Calculated properties

Task: estimate the r2SCAN ΔSCF on r2SCAN+rVV10 geometries result for a surface Hf atom (bonded to 6 O, and to C of the adsorbate; 3.1 Å below the adsorbate-free surface's top heavy atom; one of 2 alike) beside intact adsorbed CH2 on amorphous HfO2 with a surface OH density of 6.7 nm⁻² (coverage 0.84 × 10¹⁴ cm⁻²) (remark: its lab check passed, but had no case like this; one small patch, and a learned potential made the glass; its calibration, in a metal, may not carry over; at best metastable, as a reacted form is lower; a bond of the surface opens; less sure for a transition metal in a compound).
Answer: BE(Hf 4f7/2) relative to E_vac of the surface prior to adsorption (single-line experimental calibration) 20.71 eV

Q: What does HSE06 hybrid DFT give for Hf_Ga in zincblende gallium arsenide (most stable configuration of each charge state)?
A: The lowest eigenvalue of the elastic dipole tensor in charge state 0 (positive for lattice expansion) is 4.8 eV, the intermediate principal elastic dipole component, charge 0 (sign convention: positive = expansive) is 4.8 eV and the largest principal value of the elastic dipole tensor in charge state 0 (positive for lattice expansion) is 7.3 eV.

Task: estimate the RPBE//rev-vdW-DF2 result for the reaction SiHCl3* → SiHCl2* + Cl* on Ru/Si-terminated CsCl-type RuSi(110) with 6.2 CO per nm² preadsorbed (slab area 0.97 × 10⁻¹⁴ cm² per cell) (remark: the surface itself rearranges; DFT didn't follow the whole path).
Answer: E_TS − E(separately adsorbed products) 2.09 eV

Q: What does r2SCAN ΔSCF on r2SCAN+rVV10 geometries give for an O atom (bonded to C and Si; one of 2 alike) of intact adsorbed (3-aminopropyl)triethoxysilane on amorphous Al2O3 with a surface OH density of 7.2 nm⁻² (coverage 0.45 × 10¹⁴ cm⁻²) (remark: its lab check passed, but had no case like this; one small patch, and a learned potential made the glass; the surface is metastable, as it has a lower form)?
A: The BE(O 1s) relative to E_vac of the surface prior to adsorption (single-line experimental calibration) is 537.31 eV, the ΔBE(O 1s) vs. the substrate peak is 1.28 eV, the initial-state O 1s chemical shift referenced to the substrate signal is 0.77 eV and the O 1s core-level shift from the substrate line (final-state part only) is 0.51 eV.

Task: estimate the r2SCAN meta-GGA result for an O atom (bonded to 2 Ga and 1 Zn; 3.83 Å from the defect) at interstitial H (charge -1; as H on metal; nearest metals Zn at 1.6 Å, Ga at 1.9 Å, Ga at 2.9 Å, Ga at 2.9 Å and Ga at 3.0 Å) in amorphous Ga-Zn-O with Ga:Zn = 2:1 (remark: such values missed their lab check; a learned potential made the glass; usually not the lowest form at this charge).
Answer: ¹⁷O QCC (C_Q) 5.35 MHz and EFG tensor asymmetry 0.23

Task: estimate the rev-vdW-DF2//r2SCAN+rVV10 result for the reaction Hf(hfac)* + 3 F* → Hf vacancy + HfF3(hfac)(g) at a top Hf atom (originally bonded to 6 F) on HfF4 (-111) surface (periodic surface cell, 1.78 nm² in area) (remark: not checked against measurements).
Answer: E_des of the etch product 2.66 eV

Task: estimate the rev-vdW-DF2 result for an ordered monolayer of the phosphonic acid C11H25O4P (R-PO(OH)2 → RPO3H* + H*, R = 11-hydroxyundecyl, H* on a surface anion) on unpassivated (10-10) face of wurtzite ZnO (Γ = 2.98 molecules nm⁻², 1/cell) (remark: this kind of calculation missed its lab check).
Answer: adlayer thickness from the outermost atom of the uncoated surface to that of the adsorbates, disregarding hydrogen 11.5 Å

Q: What does HSE06 on r2SCAN geometries give for an O atom (bonded to 1 Ga and 2 Zn; 2.81 Å from the defect) at interstitial H (charge -1; as a hydroxyl; nearest metals Zn at 2.4 Å, Zn at 2.4 Å, Zn at 2.5 Å, Zn at 2.6 Å and Ga at 2.7 Å) in amorphous Ga-Zn-O with Ga:Zn = 1:1 (remark: such values missed their lab check; a learned potential made the glass; metals trap two of the electrons; includes a lasting rearrangement of the glass)?
A: The ¹⁷O QCC (C_Q) is 5.12 MHz.

Q: What does a mean-field microkinetic model on RPBE//rev-vdW-DF2 (worse than guessing on published processes) give for thermal ALD of Ni on Ni(111) from Ni(Me-amd)2, then N2H4 (doses: 10 Pa for 2 s then 100 Pa for 10 s, with 5 s purges, Me-amd: N,N'-dimethylacetamidinate) (remark: this model missed its lab check; the model has no sink for the precursor's carbon, so any that stays limits growth; saturation is unsure, as dense layers rebuild the surface; no growth of Ni; that may be false, as this functional puts deposition too far uphill)?
A: The net growth per cycle (GPC) of Ni at 100 °C is 0.00 atoms/nm², the net growth per cycle (GPC) of Ni at 200 °C is 0.00 atoms/nm², the net growth per cycle (GPC) of Ni at 300 °C is 0.00 atoms/nm² and the net growth per cycle (GPC) of Ni at 400 °C is 0.00 atoms/nm².

Q: What does r2SCAN ΔSCF on r2SCAN+rVV10 geometries give for an N atom (in H3N2; bonded to H and N, and to 2 Pt of the surface) of the adsorbed product of the step N2H4 → NHNH2* + H* (N2H4 dissociates at a bond to H) on Pt(111) (clean surface) (coverage 0.94 × 10¹⁴ cm⁻²) (remark: not checked against measurements; the program warned about the relaxation's electronic state; the product may have lower forms)?
A: The vacuum-referenced N 1s binding-energy shift (work function of the adsorbate-free surface added) vs. gas-phase N2H4 (N bonded to 2 H and N) is -0.66 eV, the ΔBE_initial(N 1s) vs N bonded to 2 H and N in gas-phase N2H4 (adsorbate-free surface WF added) is 3.92 eV and the final-state contribution ΔE_final to the N 1s BE shift from N bonded to 2 H and N in gaseous N2H4 (vacuum-referenced by adding the adsorbate-free surface's work function) is -4.58 eV.

Q: What does r2SCAN ΔSCF give for Cu_Mg in cubic MgO (magnesium oxide) [Fm-3m, #225] (charge -1, atom: O with 5 Mg at 2.00 to 2.08 Å and 1 Cu at 2.23 Å, 2.2 Å from the defect) (remark: such values missed their lab check)?
A: The O 1s core-level shift (CLS) referenced to the ideal bulk crystal is -0.85 eV, the O 1s initial-state CLS vs. defect-free bulk is -0.63 eV and the final-state relaxation contribution to the O 1s BE shift from the perfect-lattice value is -0.22 eV.

Task: estimate the ωB97M-V/SMD//B3LYP-D4 result for the aqueous cleavage of the Al-P bond of AlCl2(H2O)-PH2 (a cluster model of AlP) by HF (3 further explicit waters, etchant at 1 mol/L, a path on which the metal first binds the new group) (remark: this method missed its lab check; includes the metal's uptake of water; the metal may hold too few waters).
Answer: electronic complexation energy (reactant complex minus separated reactants) -51.5 kJ mol⁻¹, electronic energy of the first transition state relative to the separated reactants (3 H transfers) -46.7 kJ/mol, electronic energy of the first intermediate relative to the separated reactants (with the bond whole and no new group other than water on the metal) -137.3 kJ/mol, ΔE_TS2 vs. isolated reactants, Al-F formation + H transfer -77.5 kJ mol⁻¹, IM2 electronic energy vs. isolated reactants (non-water ligand added to metal, target bond unbroken) -164.4 kJ mol⁻¹ and ΔE(TS3, Al–P cleavage) relative to isolated reactants -162.6 kJ mol⁻¹

Task: estimate the r2SCAN meta-GGA result for GaAlAs2:S (P-4m2, 6.25% of As sites, [S] = 1.4×10²¹ cm⁻³) (ordered alloy supercell, periodic charge-neutral doping, pristine r2SCAN lattice constants, SOC not included) (remark: not checked against measurements).
Answer: E_F relative to the CB edge (undoped host, rigid bands, equal number of added electrons) 0.552 eV and rigid-band density of states at the Fermi level of the undoped host at the same electron concentration 7.2e+21 per eV per cm³

Task: estimate the LAK on r2SCAN geometries result for an O atom (bonded to 3 Ga; 3.02 Å from the defect) at interstitial H (charge +1; as a hydroxyl; nearest metals Ga at 2.4 Å, Ga at 2.4 Å, Ga at 2.8 Å, Zn at 2.9 Å and Ga at 3.0 Å) in amorphous oxide with a metal composition of In:Ga:Zn = 1:4:1 (remark: such values missed their lab check; a learned potential made the glass; the sign means little, as η is near 1).
Answer: ¹⁷O QCC (C_Q) -2.99 MHz

Q: What does r2SCAN+rVV10 give for the etch reaction InF3(s) + 3 iPrOH(g) → In(OiPr)3(g) + 3 HF(g) of bulk InF3 crystal [R-3c]?
A: The overall energy of reaction per atom etched is 4.44 eV.

Task: estimate the PBEsol on HSE06 geometries result for the (Sc_Ga–N_i) defect complex in wurtzite gallium nitride [P63mc, #186] (charge state +1, S = 1, approximately Cs symmetry).
Answer: total spin population on the Ga atoms 0.17 electrons, total spin population on the N atoms 1.75 electrons and total spin population on the Sc atoms 0.08 electrons